Computed values

r2SCAN+rVV10 gives rhombohedral NaAm3I8 (space group #166) an E_f of -1.5 eV/atom.
DFT-r2SCAN predicts that cubic Cu4AgBi (space group #216) has an absorption cross section per particle volume (C_abs/V) for a small sphere immersed in water, 400 to 700 nm of 16 μm²/μm³ and an absorption cross section per particle volume (C_abs/V) for a small sphere immersed in water, 700 to 1350 nm of 2.9 μm²/μm³.
r2SCAN shifted to the HSE06 gap gives monoclinic K4Pd(PO4)2 (space group #12) a long-wavelength index of refraction of 1.61, an ε_∞ of 2.60, a real refractive index (589 nm) of 1.63, a birefringence Δn at long wavelengths of 0.169, a birefringence at a wavelength of 589 nm of 0.194 and an Abbe coefficient of 38.
DFT-HSE06 gives monoclinic Ni4AmO8 (space group #12) a calculated E_g^dir of 1.65 eV.
r2SCAN+rVV10 gives orthorhombic YAsTe (space group #62) a m*_h,a of 0.23 m_0, a m*_h,b of 0.35 m_0 and a hole effective mass along the c axis of 0.92 m_0.
DFT-r2SCAN predicts that cubic ScMg2Pt (space group #216) has an E_f of -0.6 eV/atom.
DFT-r2SCAN predicts that hexagonal SrCo2Al9 (space group #191) has an E_f of -0.4 eV/atom.
r2SCAN+rVV10 predicts that tetragonal Cd4AsTe2I (space group #121) has an E_f of -0.4 eV/atom.
DFT-HSE06 gives orthorhombic NiTi6N4 (space group #63) a calculated band gap of 0.0 eV.
r2SCAN+SOC predicts that monoclinic VAtO5 (space group #9) has a VB spin splitting of 10 meV, a linear-in-k valence-band spin-splitting parameter of 0.09 eV Å, a conduction band spin-splitting energy of 16 meV and a spin-splitting coefficient α for conduction electrons of 0.45 eV Å.
r2SCAN+U predicts that monoclinic Tl2UF7 (space group #15) has a U–F nearest-neighbor distance of 2.11 angstrom and a Tl–F nearest-neighbor distance of 2.69 angstrom.
DFT-HSE06 predicts that triclinic Cr2Ti7O17 (space group #2) has a max abs(m) in Cr atomic spheres of 2.40 Bohr magnetons.
DFT-r2SCAN predicts that orthorhombic Sc6Zn2In (space group #71) has a reflectivity for light of wavelength 450 nm of 45 %, a reflectivity for light of wavelength 550 nm of 48 %, a reflectivity for light of wavelength 633 nm of 56 % and a reflectivity for light of wavelength 650 nm of 58 %.
r2SCAN+rVV10 predicts that RbMg4Bi2As (space group P4/mmm) has a 4p orbital population per Rb atom (occupied states) of 6.0, a normalized first moment of the occupied Rb 4p projected density of states about the VBM of -11.71 eV, a 6s orbital population per Bi atom (occupied states) of 1.9, a normalized first moment of the occupied Bi 6s projected density of states about the VBM of -10.13 eV, a 6p orbital population per Bi atom (occupied states) of 4.7 and a normalized first moment of the occupied Bi 6p projected density of states about the VBM of -1.45 eV.
DFT-r2SCAN gives hexagonal Mg4RuIrSi2 (space group #187) a Ru 4d projected DOS at the Fermi level (states/eV per Ru atom) of 0.77, an Ir 5d projected DOS at the Fermi level (states/eV per Ir atom) of 0.41 and a Si 3p projected DOS at the Fermi level (states/eV per Si atom) of 0.50.
DFT-HSE06 gives triclinic C12H18Cl4N4Zn (space group #2) a calculated band gap of 4.0 eV.
DFT-r2SCAN predicts that orthorhombic Sc5AsSe4 (space group #71) has an ω_p of 5.09 eV, a root mean square (RMS) electron velocity on the Fermi surface of 6.10 ×10⁵ m/s, a figure of merit ρ_0λ of 12.2 ×10⁻¹⁶ Ω m², a minimum unscreened plasma frequency of 4.72 eV, a maximum plasma frequency of 5.49 eV and a product of resistivity and electron mean free path along the most favourable axis of 10.6 ×10⁻¹⁶ Ω m².
DFT-r2SCAN gives orthorhombic Mo3Fe (space group #65) an imaginary dielectric function ε_2 (interband only) at 3 eV of 26 and an imaginary dielectric function ε_2 (interband only) at 5 eV of 15.
DFT-r2SCAN gives monoclinic Na3Cu2O4 (space group #14) an electron DOS mass m_de of 1.7 m_0, an effective density of states at the conduction band edge at 300 K of 5.7e+19 cm⁻³, an energy separation to the next conduction band of the same spin of 0.00 eV, a valence-band hole effective mass of 6.0 m_0, a m*_DOS,h of 17 m_0 and a N_v at 300 K of 1.7e+21 cm⁻³.
r2SCAN+U+rVV10 gives orthorhombic NaFeBr3 (space group #40) an electron effective mass parallel to the layers of 22 m_0, an electron DOS mass m_de of 12 m_0, an effective density of states at the conduction band edge at 300 K of 1.1e+21 cm⁻³, an energy separation to the next conduction band of the same spin of 0.01 eV, a valence-band hole effective mass of 20 m_0 and an effective hole mass in the layer plane of 16 m_0.
r2SCAN+rVV10 gives rhombohedral Y2SnP (space group #166) a real relative permittivity (n² − k²) at 633 nm of 0.76 and a dielectric loss factor ε″ at 633 nm wavelength of 11.
DFT-r2SCAN predicts that monoclinic Ca3Pd2Sn4 (space group #12) has an imaginary dielectric function ε_2 (interband only) at 3 eV of 13 and an imaginary dielectric function ε_2 (interband only) at 5 eV of 5.9.
r2SCAN+SOC gives rhombohedral RbLi2YBr6 (space group #146) a VB spin splitting of 9 meV, a linear-in-k valence-band spin-splitting parameter of 0.06 eV Å, a conduction band spin-splitting energy of 10 meV and a spin-splitting coefficient α for conduction electrons of 0.09 eV Å.
r2SCAN shifted to the HSE06 gap gives orthorhombic Ag2AuSbS4 (space group #31) a refractive index at 589 nm for light polarized along a of 2.56, an index of refraction for b-polarized light (589 nm) of 3.36 and a refractive index n_c at 589 nm of 3.50.